Calculated properties

At the PBE0-D3(BJ) on r2SCAN+rVV10 geometries level, the reaction Al-O + H2S → Al-SH + H-O of one molecule with one Al-O bond in amorphous LaAlO3 (lowest found in a search over such bonds) (remark: the same calculation in r2SCAN+rVV10 missed its lab check on reaction energies; a learned potential made the glass; the search is unsure in glasses with a metal; the attacked bond doesn't fully break; includes a lasting rearrangement of the glass) shows an energy of reaction from the separated gas molecule and glass, negative when energetically favored of -0.26 eV.

At the rev-vdW-DF2 level, a single P adatom on bare CoSi2(111), ending in a Si-Co-Si trilayer (remark: not checked against measurements) shows an adsorption energy relative to the free atom (negative = bound) of -4.082 eV.

According to CCSD(T)//ωB97X-D3(BJ), the gas-phase dissociative ionization e⁻ + MgCl(NHtBu) → MgCl + NHtBu⁺ (rearranged) + 2 e⁻ (remark: not checked against measurements) has a thermodynamic threshold energy at 0 K of 8.43 eV.

At the rev-vdW-DF2//r2SCAN+rVV10 level, the reaction Ga(hfac)2* + F* + Hhfac(g) → Ga(hfac)3* + HF(g) at a top Ga atom (originally bonded to 6 F) on six-coordinated surface site of GaF3(01-12) (2.01 nm² cell) (remark: not checked against measurements; a state may be metastable) shows a reaction energy of the ligand's uptake of 1.06 eV.

According to HSE06, a silicon-on-carbon antisite defect paired with a magnesium-for-silicon substitution in 4H-CSi (4H polytype, charge +3, spin 1/2, on the quasi-cubic site of C and the quasi-cubic site of Si, about Cs symmetry, nucleus: Si with 3 C at 1.86 to 1.89 Å, 3.25 Å from the atom with the most spin) (remark: the isotropic part lacks core polarization) has an isotropic part of the ²⁹Si hyperfine tensor of 39.2 MHz and a ²⁹Si anisotropic HFCC A_aniso (A∥ = A_iso + 2A_aniso) of 7.75 MHz.

According to DD-PBE0 on r2SCAN geometries, an extra Ag atom in amorphous Al3O3N (charge +2, Fermi level at mid-gap, mean over cells' lowest sites) (remark: not checked against measurements; a learned potential made the glass; charge or spin leaves the guest in some cells) has a solution energy referenced to the isolated Ag atom of 0.42 eV.

At the HSE06 level, near-interface V_Si in a SiO2/Si0.5Ge0.5(001) stack (Si0.5Ge0.5 strained to Si) (0.9 Å into the Si0.5Ge0.5 from interface 1, at a site bonded to 1 Ge + 2 O + 1 Si) (remark: one site in one model; one charge is only metastable; the defect moves or rebonds away from this site; this method missed its lab check) shows a thermodynamic charge-state transition energy (-1/-2) from the valence band top of Si0.5Ge0.5 of 1.79 eV, an E_c − E(-1/-2), Si0.5Ge0.5 of -1.06 eV, an E(-1/-2) − E_V, with E_V of amorphous SiO2 of 5.78 eV and an energy from the -1/-2 transition level up to the amorphous SiO2 CBM of 1.69 eV.

At the ωB97M-V/SMD//B3LYP-D4 level, peracetic acid (PAA) oxidation of the Si–Si bond of the Si model cluster SiF3–SiH2SiH3 in aqueous solution (3 further explicit waters, etchant at 1 mol/L, multistep oxidation) (remark: this method missed its lab check) shows a complexation free energy at 25 °C (reactant complex minus separated reactants) of 23.8 kJ mol⁻¹, a ΔG‡(TS1) vs. separated reactants (Si–O formation + H transfer, 25 °C) of 31.4 kJ mol⁻¹, a relative Gibbs energy of the intermediate adduct (25 °C, separated reactants taken as zero) of 25.4 kJ mol⁻¹, a ΔG_TS2 relative to the separated reactants, 2 Si-O bond formations with Si-Si and O-O scission, 25 °C of 47.3 kJ mol⁻¹ and a Gibbs free energy of the product complex relative to the separated reactants at 25 °C of -519.9 kJ mol⁻¹.

At the HSE06 on r2SCAN geometries level, a Ga atom (bonded to 5 O; 3.56 Å from the defect) at an O vacancy holding one H (charge -1; as H on metal; the missing O was bonded to 3 Ga; nearest metals Ga at 1.6 Å, Ga at 1.9 Å, Ga at 2.1 Å, Ga at 3.2 Å and Ga at 3.4 Å) in Ga2O3 in the amorphous phase (remark: such values missed their lab check; a learned potential made the glass; metals trap two of the electrons) shows a ⁷¹Ga quadrupolar coupling constant C_Q of 9.6 MHz.

At the HISS level, the nitrogen vacancy paired with an arsenic-for-nitrogen substitution in wurtzite GaN in No. 186 (net spin 0 μB at charge +1 and 1 μB at charge 0, in a metastable form at charge +1) (remark: such values missed their lab check) shows an emission linewidth at 0 K for hole capture by the 0 charge state of 0.41 eV.

According to HSE06 on r2SCAN geometries, an interstitial Ni atom in borosilicate glass with a B:Si ratio of 4:15 (Fermi level at mid-gap) (remark: not checked against measurements; the glass is a bond-switching model) has a ground-state charge state of 1 e.

According to r2SCAN molecular dynamics, the recoil ejection of N from the surface of TiN(111), with a full layer of O in the places of the next N (kick along the outward normal to the N atom, which has 6 N-Ti bonds to the surface and lies 2.18 Å below the highest atom, 0.93 nm² cell at 0 K, one trajectory after a recoil of 18.31 eV) has a maximum force opposing ejection of the N atom of 9.68 eV/Å, a vertical rise Δz of N at maximum force of 0.80 angstrom, a polar emission angle as the N comes clear of the surface of 1 degrees, a tangential kinetic energy of the nitrogen atom as it breaks free of the surface of 0.00 eV, a slab kinetic energy as the N atom clears the surface of 2.88 eV and a max atomic displacement (slab atoms, at the time of N escape) of 0.52 angstrom.

At the r2SCAN+rVV10//rev-vdW-DF2 level, the reaction Si2H6* → SiH3SiH2* + H* on Co/Si-terminated CoSi(100) precovered with 1.9 (EtCp) per nm² (1.56 nm² cell) (remark: the same calculation in rev-vdW-DF2 missed its lab check on clean surfaces' barriers; it may split as it lands; the slab's lower magnetic state isn't used) shows a forward barrier E_a,fwd, referenced to the adsorbed reactant of 0.23 eV.

According to DD-r2SCAN, a scandium-for-zirconium substitution paired with a nitrogen-for-oxygen substitution in m-O2Zr (in its lowest form at each charge) (remark: the spin is unsure; not checked against measurements) has a lowest eigenvalue of the elastic dipole tensor in charge state +2, with the Fermi level at the VBM (positive for lattice expansion) of -4.9 eV, a P_2 (principal elastic dipole components ordered P_1 ≤ P_2 ≤ P_3, positive = expansive), q = +2, E_F = E_VBM of -0.7 eV and an elastic dipole tensor, max. principal value (q = +2, E_F at VBM, > 0 for expansion) of 8.5 eV.

At the PBE0-D3(BJ)/SMD//B3LYP-D4 level, the aqueous-phase reaction of OH⁻ with Si(SiH3)2(OH)-SiH3 (Si cluster model) that breaks the Si-Si bond (no further explicit waters, etchant at 1 mol/L, associative path) (remark: this method missed its lab check; the change with temperature is unreliable; with so few waters the barrier may be far off) shows a log10 of the reaction rate per bond in 1/s from the Eyring equation at 80 °C with 1 M etchant of 2.8.

According to ωB97M-V/SMD//B3LYP-D4 with 12 explicit outer waters, aqueous [Te(C4H4O6)(OH)2(H2O)2] (octahedral, singlet, ligand bound by 1 alcohol O and 1 carboxyl O, protonated at alcohol O and carboxyl O; ligand, in any protonation state: L-tartrate) has a sum of IAO charges on the outer-shell water molecules of 0.15 e.